DFT results

SmRh(110)/Gd2Ti2O7(110) by r2SCAN+rVV10 => closest atomic contact across the interface 2.25 Å, interface dipole barrier 0.35 eV
ZrGe(110)/MgGeAs2(110) by r2SCAN+rVV10 => closest atomic contact across the interface 2.40 Å, interface dipole barrier -0.53 eV
AlSb(110)/AgAlTe2(110), lattice match 3 by r2SCAN+rVV10 => work of separation W_sep 0.53 J/m2, minimum atom–atom separation across the interface 2.41 Å, interface dipole potential step 0.05 eV
film of TiSb2(101) on BaZnO2(10-10) by r2SCAN+rVV10 with HSE06 band edges (remark: this method failed a lab check: a barrier's change between two metals on one substrate) => Schottky barrier height for electrons 1.40 eV, Schottky barrier height for holes 2.58 eV
Pt(111) on Hf-ended SrHfO3(010) (orthorhombic perovskite structure) by r2SCAN+rVV10 with HSE06 band edges => Schottky barrier height for electrons 3.49 eV
HfO2–crystalline HfZrN2 interface, with 2 interfacial O atoms per nm² by r2SCAN with HSE06 band edges (remark: a learned potential made the glass; doubtful) => Schottky barrier height for holes 3.951 eV
I-42d CuAlSe2(110) on I-42d ZnGeAs2(110) by r2SCAN+rVV10 with HSE06 band edges (remark: not checked against measurements) => VBM of CuAlSe2 relative to ZnGeAs2 -0.83 eV, CBM of CuAlSe2 relative to ZnGeAs2 0.46 eV
Nb0.6Hf0.4O1.67N0.42 on an InGaAs2 substrate by r2SCAN with hybrid band edges (remark: a learned potential made the glass; this method failed its lab check) => conduction-edge offset (Nb0.6Hf0.4O1.67N0.42 minus InGaAs2) 1.334 eV, valence-edge offset (barrier for holes from InGaAs2 into Nb0.6Hf0.4O1.67N0.42) 2.033 eV